DFT results

Crystal & Symmetry & System & Functional & Remark & Result \\
\hline
CaIr$_4$Zn$_8$ & I4/mmm & - & PET-OMat-S (machine-learned potential) & - & shear modulus (Hill average) 55.32 GPa; Young's modulus (Hill average) 143.9 GPa; elastic constant C11 224.8 GPa; elastic constant C12 35.62 GPa; elastic constant C13 79.82 GPa; elastic constant C33 255.0 GPa \\
CuAl$_2$O$_4$ & Fddd & Ge atom occupying a Cu lattice site (Ge$_{Cu}$), 1/4 substitution & DFT (r2SCAN) & doubtful: the cells may differ in a second way, such as a distortion that only some of them made, so their differences needn't come from the stated change & substitution energy -1.9 eV \\
Zr2Ti2VN5 & R-3m & neutral Ti vacancy, 40-atom cell, from the pure elements & hybrid DFT (HSE06) & doubtful: it includes the strain energy of another functional's geometry & formation energy 3.0 eV \\
CaNi$_3$Al$_2$ & P6/mmm & neutral Ca vacancy defect (Vac$_{Ca}$), cell size N$_{atoms}$ = 36 & DFT-PBEsol & - & density of states within about 0.4 eV of the Fermi level 0.494 states/eV per atom \\
LiSrZnF$_6$ (11-20) & P312 & d$_{slab}$ = 5.1 Å & DFT-PBEsol & - & density of states within about 0.2 eV of the Fermi level 1.116 states/eV per atom \\
TiCo$_2$P$_2$ (11-20) & P-3m1 & d$_{slab}$ = 3.6 Å & BEEF-vdW & doubtful: the result may owe much to the strain of another method's geometry & largest spin moment on one atom 1.168 μB \\
L-Mg$_2$NF (0 0 1) & - & d$_{slab}$ = 5.0 Å & MS-B86bl & - & electron affinity 2.1 eV \\
Ru2RhCoAl4 & R3m & (11-20) surface, 10.4 Å film & r2SCAN-L & doubtful: it includes the strain energy of another functional's geometry & surface energy 2.2 J/m2 \\
LiC2HO2 & P-1 & (010) surface, 4.7 Å film & hybrid DFT (HSE06) & - & electron affinity 2.5 eV \\
SrAuP & P-6m2 & - & r2SCAN+rVV10 & - & density of states within about 0.2 eV of the Fermi level 0.238 states/eV per atom; mean Fermi velocity 4.004 10⁵ m/s \\
ordered Fe$_3$Sn$_{0.5}$Si$_{0.5}$ & P4/mmm & Mn atom occupying a Fe lattice site (Mn$_{Fe}$) (8-fold site), 1/24 substitution & DFT-PBEsol & - & density of states within about 0.4 eV of the Fermi level 0.928 states/eV per atom; spin polarisation near the Fermi level -7.57 %; net spin moment of the cell 42.13 μB; largest spin moment on one atom 2.663 μB \\
ordered Zr$_{2.5}$Ti$_{0.5}$Sn & Pm & - & DFT-PBEsol & - & density of states within about 0.4 eV of the Fermi level 0.980 states/eV per atom; energy of mixing from Ti3Sn and Zr3Sn in the Pmmn structure 16.91 meV/atom \\